DFT results

a stack of MoS2, MoS2 and WS2 (bottom to top) in AbA BcB CaC stacking, sites lettered from the bottom, anions in capitals, strained to a common lattice by rev-vdW-DF2 with spin-orbit coupling (remark: not checked against measurements) => CBM weight on layer 2 from the bottom 43 %, CBM weight on layer 3 from the bottom 7 %